DFT results

BiNi₅Si (P4/mmm, tetragonal) by r²SCAN → modulus of elasticity in shear 56.9 GPa, Young modulus 154 GPa, Poisson's ratio σ 0.35, mass density 9.74 g/cm³, B 170 GPa, elastic anisotropy index Aᵁ 0.06
BaSb₂Sn₃ (C2/m, monoclinic) by r2SCAN+rVV10 → mean Bader basin volume V_Bader of Ba 29.3 Å3, mean Bader basin volume V_Bader of Sn 28.8 Å3, mean Bader basin volume V_Bader of Sb 38.0 Å3
Sr10Mg5W2Mo3O30 (C2/m) by r²SCAN → mass density 5.75 g/cm³
MgO (Ibam, orthorhombic) by r²SCAN → average net Bader charge per Mg atom 1.74 e, average net Bader charge per O atom -1.74 e
N₃TaYZr (P2₁/m, monoclinic) by r²SCAN → density of electronic states at ε_F 0.26 per eV per atom
Co₇Zn (Fm3̄m, cubic) by r²SCAN → L* (CIELAB colour) 83, redness (a*) -1, CIE 1976 b* coordinate 8, CIELAB chroma 8
BeCaF₄ (I4₁/amd, tetragonal) by r2SCAN shifted to the HSE06 gap → long-wavelength refractive index 1.40, optical dielectric constant 1.97, 589 nm refractive index 1.41, Δn (long-wavelength limit) 0.015, refractive-index anisotropy at 589 nm 0.015, V_d 120 [lab value: refractive index 1.393 (at 589 nm, greatest principal value)]
Na3MnCl6 (P21/c) by r2SCAN+U shifted to the HSE06 gap → long-wavelength refractive index 1.80, optical dielectric constant 3.25, 589 nm refractive index 1.85, Δn (long-wavelength limit) 0.146, refractive-index anisotropy at 589 nm 0.311, E_onset (direct absorption, α = 1/μm) 1.91 eV